DFT results

crystal & space group & theory & result \\
\hline
Fe2In2Cr7S16 & Pm & r²SCAN & maximum local magnetic moment 3.52 μ_B; energetic preference for ferromagnetism over the lowest-lying alternative ordering -56 meV per magnetic atom \\
orthorhombic RuVO₅ & Imma & r²SCAN+U & maximum local magnetic moment 0.89 μ_B; saturation magnetic polarisation Js 0.00 T; energetic preference for ferromagnetism over the lowest-lying alternative ordering -83 meV per magnetic atom \\